Calculated properties

HSE run on Sc6MnGeN [F-43m] (remark: doubtful: it includes the strain energy of another functional's geometry) finished: formation energy per atom = -0.7 eV per atom
r²SCAN+D3(BJ) run on AsCl5 [P2_1/c] finished: formation energy per atom = -0.6 eV per atom
optPBE-vdW run on Ba2TiPbO6 [P4/mmm] finished: mean density of states in a window of roughly ±0.2 eV centred on EF = 0.236 states/eV per atom
HSE run on Ir3Pt5 [P4/mmm] (remark: doubtful: it includes the strain energy of another functional's geometry) finished: formation energy per atom = 0.1 eV per atom
r²SCAN-L run on Fe [Fm-3m], strained +3.6% in shear between [001] and [110] finished: magnetic moment per atom = 1.0 μB/atom [measured: unstrained Fe (bcc, Im-3m): saturation moment per atom 2.2 μB]
DFT-LDA run on Co2NiSi2 [R3m] (remark: doubtful: it includes the strain energy of another functional's geometry) finished: formation energy per atom = -0.5 eV per atom
r²SCAN+SOC run on La3CP [Cmcm] finished: average volume per atom = 25 A^3/atom
GGA-PBEsol run on LiMnAs [P4/nmm], biaxial ε∥ = -0.5%, (100) plane (remark: doubtful: the gap is so narrow that the bands may be crossed or inverted) finished: calculated band gap = 0.0 eV
DFT-LDA run on Sn4Mg4Te3Se5 [Cmm2] finished: electron effective mass = 0.28 mₑ
DFT-LDA run on MgLaNi2Ga2 [P-3m1] finished: formation energy per atom = -0.5 eV per atom
GGA-PBEsol run on Hf5Zn3 [P4/mmm], biaxial ε∥ = -2%, (001) plane finished: mean density of states in a window of roughly ±0.2 eV centred on EF = 0.637 states/eV per atom, average in-plane normal stress (+ tensile, − compressive) = -1.404 GPa
r²SCAN run on VW2Se4Te2 [P3m1], on the lattice of TaW2Se4Te2 finished: mean density of states in a window of roughly ±0.2 eV centred on EF = 0.077 states/eV per atom, degree of spin polarisation around EF = -86.23 %, maximum spin magnetic moment on a single atom = 1.105 μB